Computed values

Q: What does DFT (r2SCAN) give for Zn8S5Se2Te [P3m1] (-0.75% biaxial strain in the (0001) plane)?
A: The length of lattice vector a is 3.893 angstrom, the c-axis length is 25.79 angstrom, the crystal density is 4.754 g/cc, the avg. NN distance rNN is 2.365 angstrom, the shortest S–neighbor distance in the first coordination shell is 2.325 angstrom and the longest S bond length in the first coordination shell is 2.366 angstrom.

Task: estimate the hybrid DFT (HSE06) result for U2PdC2 [I4/mmm].
Answer: magnetization M 0.77 μ_B/atom